Simulation summary

Crystal  Space group  Method  Result
Hf2SbS  R3m  OFR2  density of states within about 0.2 eV of the Fermi energy 0.588 states/eV per atom; average electron speed at the Fermi level 4.988 10⁵ m/s
HfAu<sub>2</sub>In intermetallic  No. 225  WC  density of states within about 0.2 eV of the Fermi energy 0.313 states/eV per atom